Calculated properties

With GGA-PBEsol, we obtain for KIrS2 in R3m a computed largest gap near EF of 1.125 eV and a computed occupied-unoccupied gap of 1.125 eV.
With GGA-PBEsol, we obtain for substitutional niobium on the tantalum site in Ge1 Mn3 Ta2 in #166 (1 in 8) a near-Fermi-level density of states (DOS, window half-width ≈ 0.4 eV) of 0.966 states/eV per atom, a DOS spin polarization near EF of 45.72 %, a total spin magnetic moment of the cell of 11.83 μ_B and a maximum local spin moment of 1.125 μ_B.
Calculations on substitutional gold in hexagonal close-packed Al (1 in 36) with r²SCAN yield an a of 2.808 Å, a length of lattice vector c of 4.682 Å, a mean distance between the dopant and its 12 nearest neighbours of 2.837 Å and a volume change per atom of 0.081 %.
Calculations on Nb4 O12 V1 in #1 with MS-B86bl yield a maximum local spin moment of 0.970 μ_B.
With r²SCAN, we obtain for Ce1 Ge3 Ir1(100) surface in #107 (8.7 Å film) a near-Fermi-level density of states (DOS, window half-width ≈ 0.2 eV) of 1.642 states/eV per atom, a DOS spin polarization near EF of 76.47 % and a maximum local spin moment of 0.706 μ_B.
Calculations on As1 Ba2 Ga1 Sn1 in #11 with r²SCAN yield a cell volume per atom of 36.1 Å³ per atom.
Calculations on In1 Sn1(11-20) surface in #187 (4.9 Å film) with HSE12 (remark: doubtful) yield a near-Fermi-level density of states (DOS, window half-width ≈ 0.2 eV) of 0.513 states/eV per atom.
With r²SCAN, we obtain for neutral tantalum on the vanadium site (site 1 of 2) in O6 Ta1 Ti1 V2 in #146 (40-atom cell) (remark: doubtful) a mean outward relaxation of the nearest neighbours around the defect of -0.036 Å and a maximum host-atom displacement of 0.081 Å.
Calculations on substitutional oxygen on the fluorine site (site 1 of 2) in F6 In2 Ti1 in #12 (1 in 18) with GGA-PBEsol yield a substitution energy of 1.40 eV.
With r²SCAN, we obtain for a neutral La vacancy in LaIrRhSnP in P4/nmm (30-atom cell) a near-Fermi-level density of states (DOS, window half-width ≈ 0.4 eV) of 0.466 states/eV per atom.
With Stillinger-Weber (force field), we obtain for S1 Te4 Zn5(100) surface in #44 (8.4 Å film) a surface formation energy of 0.76 J/m².
Calculations on substitutional titanium on the ruthenium site in FeSi-type RuSi in #198 (1 in 16) with r²SCAN (remark: doubtful: the moment doesn't fit the electron count, so bands are partly filled on this k-mesh) yield a total spin magnetic moment of the cell of 1.411 μ_B and a maximum local spin moment of 0.223 μ_B.
With HSE, we obtain for Ge3 Ru1 Sr1(100) surface in #107 (8.9 Å film) a work function of 3.70 eV.
Calculations on Cd2 Cs1 K1 Li2 O4 in #8 with r²SCAN yield a VRH shear modulus G of 14.76 GPa, an aggregate Young's modulus Y (VRH) of 40.35 GPa, a ΔE_mix vs. C2/m CsLiCdO₂ and C2/m KLiCdO₂ of 11.91 meV per atom, an isotropic Poisson ratio (VRH) of 0.367, a speed of sound (longitudinal, polycrystalline) of 3.829 km/s and an aggregate shear-wave velocity VS of 1.756 km/s.
With r²SCAN+D3(BJ), we obtain for Ru1 Sn1 Ti1 V1(110) surface in #216 (11.1 Å film) a near-Fermi-level density of states (DOS, window half-width ≈ 0.2 eV) of 0.355 states/eV per atom, a DOS spin polarization near EF of 81.69 % and a maximum local spin moment of 2.611 μ_B.
Calculations on substitutional selenium on the zinc site in N2 Zn3 in #206 (1 in 24) with WC yield a computed occupied-unoccupied gap of 0.148 eV.